Simulation summary

- Rb₅SrK₂Zn₄Ge₄ (Cm), distant dopant pair: rev-vdW-DF2 (remark: doubtful) M_tot per cell 0.258 Bohr magnetons, maximum atom-resolved spin moment 0.007 Bohr magnetons
- Sr₆ZnIn (C2/m), neutral interstitial H (Hᵢ), 32-atom supercell: DFT (PBEsol) (remark: doubtful: the average over energy may be far from the value at the Fermi level itself, and can even change the other way) DOS near EF (about ±0.4 eV) 0.914 states/eV per atom
- SrSnO₂ (Pmmn): r2SCAN+D3(BJ) theoretical E_gap 1.35 eV
- Ga₂TaSbO₈ (Cmmm), neutral O vacancy (VO) (next to 2 Ga and 1 Ta), 24-atom supercell: hybrid DFT (HSE06) theoretical largest eigenvalue gap in the neighborhood of the Fermi level 2.815 eV, theoretical energy separation between the highest filled and lowest empty states 0.000 eV
- HfZrTaS₆ (Cm): PET-OMat-S (machine-learned potential) (remark: doubtful: it includes the strain energy of another functional's geometry) formation energy per atom -1.37 eV/atom
- LiYbCu₂P₂ (P3̄m1): DFT (r2SCAN) volume per atom 14.7 Å³/atom
- Ru2IrCo (P-6m2): hybrid DFT (HSE06) (remark: doubtful: the cells may be in different spin or electronic states, so their differences needn't come from the stated change) DOS near EF (about ±0.4 eV) 0.671 states/eV per atom, degree of spin polarisation around EF -4.41 %, maximum atom-resolved spin moment 2.187 Bohr magnetons
- ordered ZnS₀.₂Se₀.₆Te₀.₂ (Cm), neutral Te self-interstitial (Teᵢ), 30-atom supercell: DFT (PBEsol) theoretical largest eigenvalue gap in the neighborhood of the Fermi level 0.759 eV, theoretical energy separation between the highest filled and lowest empty states 0.759 eV
- LiSnBr₃ (P2₁/m), (010) surface, 8.6 Å thick film: DFT (r2SCAN) E_vac − E_VBM 6.44 eV
- Pt₅Al (C2/m): DFT (r2SCAN) lattice constant a 11.87 Å, b 2.821 Å, lattice parameter c 5.549 Å
- CoAuSn4, (10-10) film, about 8 Å thick ({211} on the underlying cubic axes), with Sb for the outermost Sn: DFT (LDA) (remark: doubtful: a label or description may not fit the structure that was computed) work function 4.52 eV
- ordered Cd₀.₂₅Zn₀.₇₅Se₀.₅Te₀.₅ (P3m1), (112̄0) surface, 6.3 Å thick film: hybrid DFT (HSE06) E_vac − E_VBM 6.12 eV